Simulation summary

r2SCAN+rVV10 predicts that Mn2Fe3Pt2Ni (Pmm2) (at 9 GPa) (remark: not the ground state) has a DOS near E_F (about ±0.2 eV) of 0.613 states/eV per atom, an electron spin polarization in an energy window around E_F of -50.28 % and a largest local magnetic moment (spin contribution) of 3.783 Bohr magnetons.